Computed values

| Formula | System | Theory | Remark | Result |
|---|---|---|---|---|
| Ta(NMe2)5 adsorbed on fluorinated rutile TiO2(110), with 5.2 terminal F and 5.2 bridging F per nm² | molecular adsorption, coverage 0.87 nm⁻² | r²SCAN+rVV10 | the gap nearly closes, so it's sensitive to the cell and method; the surface is metastable, as it has a lower form; at best metastable, as a reacted form is lower in r2SCAN+rVV10 | minimum non-bonding separation of adsorbate H from surface F 2.13 Å; maximum adsorption-induced Ta–N bond length change 0.069 Å; maximum adsorption-induced C–N bond length change 0.016 Å; maximum adsorption-induced C–H bond length change -0.012 Å |
| SiMe3(NMe2) adsorbed on AlN(10-10), with one F on each top Al and one H on each top N | molecular adsorption, coverage 1.08 nm⁻² | r²SCAN+rVV10 | - | minimum non-bonding separation of adsorbate H from surface F 2.44 Å; maximum adsorption-induced Si–C bond length change 0.014 Å |